| Formula | Space group | System | Method | Result |
|---|---|---|---|---|
| Zr3Nb2WN6 | Cmmm, orthorhombic | on the lattice of Ti3Nb2WN6 | r²SCAN | theoretical band gap 0.00 eV |
| HZO (HfZrO4) | P-4m2, tetragonal | -2% uniaxial strain along [001] | PBEsol | lowest optical phonon at the zone centre (negative if imaginary) 113.4 cm⁻¹; mean electronic relative permittivity 5.414 |